DFT results

[transition-state theory on rev-vdW-DF2//r²SCAN+rVV10] LaF3 surface with (0001) orientation, ligand transfer F* + SOCl2 → Cl* + SOFCl, which hands Cl to a top La atom (originally bonded to 9 F), 1.33 nm² cell (remark: r2SCAN+rVV10 missed its lab check on barriers; a lower path may exist): log10 of the pseudo-first-order rate constant in s⁻¹ per free site, from the gas at 1 Torr and 150 °C = -10.9, log10 of the pseudo-first-order rate constant in s⁻¹ per free site, from the gas at 1 Torr and 250 °C = -8.6, log10 of the pseudo-first-order rate constant in s⁻¹ per free site, from the gas at 1 Torr and 350 °C = -7.0, log10 of the rate constant (s⁻¹) from the adsorbed state at 150 °C = -5.4, log10 of the rate constant (s⁻¹) from the adsorbed state at 250 °C = -1.9, log10 of the rate constant (s⁻¹) from the adsorbed state at 350 °C = 0.5
[r²SCAN on HSE06 geometries] zinc-blende GaAs in F-43m, interstitial W, charge +2, spin 1, about C3v symmetry, nucleus: Ga with 4 As at 2.44 to 2.50 Å, 4.69 Å from the atom with the most spin, mean of 3 alike: atomic spin population (Voronoi partitioning) = -0.001 electrons
[HSE06] Ge4SeS3 in P-1, Sb on Se's site, an ordered alloy: dNN(Sb–Ge) at q = +3 = 2.70 Å, off-center distance of the Sb dopant, charge state +3 = 1.78 Å, dNN(Sb–S) at q = +1 = 2.59 Å, off-center distance of the Sb dopant, charge state +1 = 0.63 Å, dNN(Sb–Ge) at q = 0 = 2.69 Å, off-center distance of the Sb dopant, charge state 0 = 0.05 Å
[rev-vdW-DF2] bare monoclinic ZrO2(001), ordered monolayer of the phosphonic acid C8H19O3P (R-PO(OH)2 → RPO3H* + H*, R = octyl, H* on a surface anion), 3.73 molecules per nm², 1 per cell (remark: this kind of calculation missed its lab check; such tilts were far too large): chain tilt angle from the surface normal = 47 °
[HSE06] diamond cubic elemental silicon in #227, substitutional Bi dopant (Bi_Si), charge 0, spin 1/2, about Td symmetry, nucleus: Si with 4 Si at 2.36 Å, 6.8 Å from the atom with the most spin, mean of 4 alike (remark: the cell is far too small for this state): atomic spin population (Voronoi partitioning) = 0.001 electrons, s-orbital spin population in the atom's PAW sphere = 0.001 electrons
[PBEsol] otherwise hydrogen-covered germanium (110) face, band of the bend of GeH bonded to three Ge (4 modes per cell) beside the reacting site before the step Si2H6(g) → Si2H5* + H* (at two bonded surface atoms (bare Ge and bare Ge)), 1.4 nm² cell: intensity-weighted mean harmonic frequency = 543 cm-1
[ωB97M-V/C-PCM//B3LYP-D4] aqueous cleavage of the Si-O bond of Si(OSiH3)2(O⁻)-OSiH3 (a cluster model of SiO2 in an alkali) by HF with H3O⁺, 3 further explicit waters, etchant at 1 mol/L, its parts already together, associative path (remark: this method missed its lab check; the change with temperature is unreliable): lg(k/s⁻¹) per bond from Eyring theory at 80 °C and c(preassociated etchant) = 1 mol/L = 6.0
[r²SCAN] RuO2 in P42/mnm, interstitial Ar, most stable site, Ar next to 7 O and 1 Ru, host Ru displaced off the lattice sites, Ar taken from Ar gas (remark: not checked against measurements; run without spin, though r2SCAN would give the crystal moments; the small cell strains the interstitial, raising its energy): solution energy E_sol excluding zero-point energy = 8.67 eV, heat of solution with zero-point correction = 8.73 eV